Calculations on a free-standing (-101) slab of monoclinic (P21/c) HfO2 with 4 cation layers (bare) with r2SCAN+rVV10 (remark: not checked against measurements; the film left that phase as it relaxed, and what it became depends on the search) yield a mean cation Bader charge in cation layer 1 (counted from the surface, mean of both faces) of 2.59 e and a mean cation Bader charge in cation layer 2 (counted from the surface, mean of both faces) of 2.64 e.

With r2SCAN+rVV10, we obtain for a vacuum-separated ZrO2 (100) slab containing 2 cation planes and constructed from the non-centrosymmetric orthorhombic structure (space group Pca2_1) (polar axis c, in-plane lattice relaxed, with areas as cut, bare) (remark: not checked against measurements; the film left that phase as it relaxed, and what it became depends on the search) a mean cation Bader charge in cation layer 1 (counted from the surface, mean of both faces) of 2.61 e.

Calculations on a free-standing (101) film of 7 cation layers cut from non-polar orthorhombic (Pbcn) Hf0.5Zr0.5O2 (indexed on a 4.9 × 5.7 × 5.2 Å cell, Hf and Zr in alternate planes, bare) with r2SCAN+rVV10 (remark: not checked against measurements) yield a mean cation Bader charge in cation layer 1 (counted from the surface, mean of both faces) of 2.61 e, a mean cation Bader charge in cation layer 2 (counted from the surface, mean of both faces) of 2.65 e, a mean cation Bader charge in cation layer 3 (counted from the surface, mean of both faces) of 2.66 e and a mean cation Bader charge in cation layer 4 (counted from the surface, mean of both faces) of 2.67 e.

With r2SCAN+rVV10, we obtain for a free-standing (100) film of 8 cation layers cut from α-PbO2-type (Pbcn) GeO2 (indexed on a 4.3 × 5.3 × 4.8 Å cell, bare) (remark: not checked against measurements) a mean cation Bader charge in cation layer 1 (counted from the surface, mean of both faces) of 2.46 e, a mean cation Bader charge in cation layer 2 (counted from the surface, mean of both faces) of 2.58 e, a mean cation Bader charge in cation layer 3 (counted from the surface, mean of both faces) of 2.58 e and a mean cation Bader charge in cation layer 4 (counted from the surface, mean of both faces) of 2.59 e.